First-principles data

Compound, Symmetry, Case, Theory, Remark, Result
Fe₂HfF₈ (iron hafnium fluoride), No. 121, -, PBEsol, -, formation energy -2.7 eV/atom
intermetallic RhPtPdSn, No. 47, "neutral Pt vacancy defect, 32-atom supercell, elemental reference states", N12, doubtful: it includes the strain energy of another functional's geometry, formation energy 1.6 eV
Lu2Cu2SrPbSe6, Amm2, -, WC, doubtful, hole mass (harmonic mean over directions) 1.393 m_e
NbWS₃Se, No. 11, -, r2SCAN+D3(BJ), -, formation energy -1.1 eV/atom
In₂Ga₂N₃As, No. 8, "(010) facet, thickness t = 3.4 Å", r²SCAN, -, electron affinity 3.5 eV
Ag6ZnGa5, C2/m, "(010) surface, 8.7 Å film", r²SCAN, -, computed band gap 0.0 eV
Sn₅Ge₈Si, No. 8, "Sb on the Sn site (site 2 of 5), 1 out of 15", HSE06, -, computed gap between filled and empty levels 0.000 eV
silver sulphide, No. 19, "(001) facet, thickness t = 10.6 Å", r²SCAN, -, surface energy 0.4 J/m2
intermetallic Ru₂RhCoAl₄, No. 160, "(112̄0) facet, thickness t = 8.3 Å", HSE06, doubtful: it includes the strain energy of another functional's geometry, surface energy 2.6 J/m2
K₂Na₂HgAs₂ (potassium sodium mercury arsenide), No. 166, "(112̄0) facet, thickness t = 13.3 Å", BLYP, -, ionization energy 2.4 eV
HfCrP, Pnma, "(001) surface, 7.5 Å film", PBEsol, -, work function 4.1 eV
Ni₂Se₃ (nickel selenide), No. 167, "(0001) facet, thickness t = 5.2 Å", PBEsol+SOC, -, "density of states within about 0.4 eV of the Fermi level 0.843 states/eV per atom; largest spin moment on one atom 0.648 μB; largest orbital moment on one atom, in size 0.060 μB"